Calculated properties

Crystal & Symmetry & Case & Functional & Workfunction [eV] \\
\hline
ScZr2Fe & Pnma & (001) surface, 8.5 Å film & GGA-PBEsol & 3.8 \\
CuRh$_{3}$ & No. 166 & (10$\bar{1}$0) face, thickness t = 7.7 Å & BEEF-vdW & 5.0 \\